DFT results

| compound | symmetry | system | functional | remark | result |
|---|---|---|---|---|---|
| gaseous [LaF3]2 | - | - | PBE0-D3(BJ) | - | permanent electric dipole moment 0.00 D; highest occupied molecular orbital (HOMO) energy -10.27 eV; calculated E_gap (HOMO-LUMO) 8.79 eV; ZPE correction to the electronic energy 25.6 kJ/mol; standard entropy S° at 298 K 475 J/(mol K); harmonic frequency of the mode with the highest IR intensity 514 cm-1 |
| gaseous MnOCl | - | name: chlorooxomanganese | ωB97M-V//ωB97X-D3(BJ) | not checked against measurements; spin-contaminated; a ground state's spin is unsure | adiabatic ionization energy (rearranged cation) 9.89 eV |
| ZnInGaO4 | No. 160 | zinc vacancies, ordered model, charge -2, no free-carrier scattering, 1e20 defects/cm³ | PBEsol (partly with r2SCAN force constants) + T-matrix and Boltzmann transport | the same calculation in r2SCAN missed its lab check on dopants that give free carriers; the defect's scattering is probably a little low; the real, disordered material conducts heat much less well; a lower structure may have been missed; this charge state may not be the stable one | average phonon-defect scattering rate at 0.5 THz 0.064 ns⁻¹; average phonon-defect scattering rate at 1 THz 1.0 ns⁻¹; average phonon-defect scattering rate at 1.5 THz 6.3 ns⁻¹; average phonon-defect scattering rate at 2 THz 29 ns⁻¹; average phonon-defect scattering rate at 3 THz 65 ns⁻¹; average phonon-defect scattering rate at 4 THz 85 ns⁻¹ |
| amorphous indium gallium zinc oxide with an atomic ratio of In:Ga:Zn = 1:1:2 | - | O atom (bonded to 2 In, 1 Ga and 1 Zn; 2.47 Å from the defect) at interstitial H (charge -1; as H on metal; nearest metals Ga at 1.7 Å, In at 1.9 Å, Zn at 2.7 Å, In at 3.1 Å and Zn at 3.2 Å) | r2SCAN | not checked against measurements; a learned potential made the glass; usually not the lowest form at this charge; without the cell's charged background, about 0.2 eV higher per unit of positive charge; with the core hole its sign may differ | O 1s XPS binding energy shift (initial-state approximation) referenced to the mean of all O sites in the defect-free film 0.11 eV; initial-state O 1s core-level shift (CLS) from the same atom's binding energy in the pristine structure 0.04 eV |
| perovskite CaTiO3 with 1 Y for Ti and 1 Ta for Ti in 8 formula units | - | lowest arrangement found, stress-free, space group P1, pseudocubic axes a ≤ b ≤ c | PBEsol | not checked against measurements | lattice parameter a 3.853 Å; lattice parameter b 3.856 Å; unit cell parameter c 3.887 Å; cell volume divided by the number of formula units 57.74 Å³; ⟨B–X–B⟩ angle (B = octahedral cation, X = bridging anion) 150.3 deg; maximum angular distortion of the unit cell from 90° 1.5 deg |
| atomic carbon overlayer on the Mo/Si-terminated tetragonal MoSi2(110) surface | - | 1.25 nm² cell | optB88-vdW//rev-vdW-DF2 | not checked against measurements; the surface itself rearranges; may be far too high, as forms that rebuild the surface were set aside | average formation energy per adsorbate with respect to CH4 and H2 gases, 8.8 adsorbates/nm² 2.19 eV |
| isolated neutral V–Cd atom pair | - | lowest electronic state found, relative to the separate atoms | scalar-relativistic ωB97M-V | not checked against measurements | interaction energy at a separation of 0.25 Å 11251.9 eV; interaction energy at a separation of 0.3 Å 7286.9 eV; interaction energy at a separation of 0.35 Å 4902.0 eV; interaction energy at a separation of 0.4 Å 3426.9 eV; interaction energy at a separation of 0.45 Å 2470.4 eV; interaction energy at a separation of 0.5 Å 1831.7 eV |
| amorphous indium gallium zinc oxide with an atomic ratio of In:Ga:Zn = 10:1:1 | - | O atom (bonded to 2 In and 1 Ga; 2.41 Å from the defect) at interstitial H (charge +1; as a hydroxyl; nearest metals In at 2.6 Å, In at 2.7 Å, In at 2.7 Å, Ga at 2.9 Å and In at 3.0 Å) | r2SCAN | not checked against measurements; a learned potential made the glass; without the cell's charged background, about 0.2 eV higher per unit of positive charge; with the core hole its sign may differ | O 1s XPS binding energy shift (initial-state approximation) referenced to the mean of all O sites in the defect-free film -0.33 eV; initial-state O 1s core-level shift (CLS) from the same atom's binding energy in the pristine structure 0.17 eV |